According to PET-OMAD-S (machine-learned potential), rhombohedral ordered Zr0.5Ti0.5N in R-3m (-2.4% axial strain in the [11-20] direction) has an E(ε) − E(0) of 5.730 meV atom⁻¹ and a σ_uniaxial (tensile > 0) of -7.468 GPa. At the AM05 level, rhombohedral carborundum in R-3m (+1.6% axial strain in the [11-20] direction) shows an E(ε) − E(0) of 3.766 meV atom⁻¹ and a σ_uniaxial (tensile > 0) of 6.740 GPa. At the PET-OMAD-S (machine-learned potential) level, rhombohedral ordered In0.5Ga1.5O3 in R3 (-0.75% axial strain in the [0001] direction) shows an E(ε) − E(0) of 0.386 meV atom⁻¹ and a σ_uniaxial (tensile > 0) of -1.594 GPa. At the DFT (r2SCAN) level, tetragonal PbTiO3 in P4mm (+1% biaxial strain in the (001) plane) shows an E(ε) − E(0) of 1.055 meV atom⁻¹ and an avg. in-plane stress (+ = tension) of 1.208 GPa. According to Tersoff (force field), ST12 germanium (+1.5% axial strain in the [110] direction) has an E(ε) − E(0) of 1.006 meV atom⁻¹ and a σ_uniaxial (tensile > 0) of 0.988 GPa. According to DFT-PBE, monoclinic AlGa2In3N6 in Cm (shear strain of +1.2% between the [001] and [010] directions) has an E(ε) − E(0) of 0.416 meV atom⁻¹ and a shear stress σ_s of 0.819 GPa. At the DFT (r2SCAN) level, trigonal ordered Si0.5Ge0.25Sn0.25 in P3m1 (+1.5% axial strain in the [11-20] direction) shows an E(ε) − E(0) of 2.000 meV atom⁻¹ and a σ_uniaxial (tensile > 0) of 1.819 GPa. According to MACE-MPA-0+D3(BJ) (machine-learned potential), 1T-hafnium disulphide in P-3m1 (+2% axial strain in the [1-100] direction) has an E(ε) − E(0) of 3.784 meV atom⁻¹ and a σ_uniaxial (tensile > 0) of 2.787 GPa. At the PET-MAD-S 1.6 (machine-learned potential) level, η-AuSn4 in Ccce (+1.5% equibiaxial strain in (010)) shows an E(ε) − E(0) of 2.567 meV atom⁻¹ and an avg. in-plane stress (+ = tension) of 1.038 GPa. At the PET-OMat-S+D3(BJ) (machine-learned potential) level, ZrSnS3Se in P3m1 (+1.5% uniaxial strain along [1-100], other dimensions held) shows an E(ε) − E(0) of 1.938 meV atom⁻¹ and a σ_uniaxial (tensile > 0) of 1.801 GPa. At the DFT-PBEsol level, a free-standing 2D crystal of SSeW (biaxial strain ε_∥ = +2%) shows an E(ε) − E(0) of 12.10 meV atom⁻¹ and a mean normal membrane stress (tension positive) of 3.126 N/m. At the PET-MAD-S 1.6 (machine-learned potential) level, In4Te2SeS in I-4m2 (+1.5% biaxial strain in the (001) plane) shows an E(ε) − E(0) of 3.022 meV atom⁻¹ and an avg. in-plane stress (+ = tension) of 1.136 GPa. According to DFT-PBEsol, trigonal lutetium trifluoride in P-3c1 (+1.2% axial strain in the [0001] direction) (remark: doubtful) has an E(ε) − E(0) of 0.902 meV atom⁻¹. According to PBE+D3(BJ), monoclinic CDP in P21 (-2.4% biaxial strain in (001), no Poisson relaxation) has an E(ε) − E(0) of 4.024 meV atom⁻¹ and an avg. in-plane stress (+ = tension) of -1.922 GPa. According to DFT (r2SCAN), HgZnS2 in Cm (-1.5% biaxial strain in the (010) plane) has an E(ε) − E(0) of 3.368 meV atom⁻¹ and an avg. in-plane stress (+ = tension) of -1.516 GPa. According to PET-MAD-S 1.6 (machine-learned potential), CSnZr2 MAX phase in P63/mmc (+0.8% axial strain in the [11-20] direction) has an E(ε) − E(0) of 0.628 meV atom⁻¹ and a σ_uniaxial (tensile > 0) of 1.419 GPa.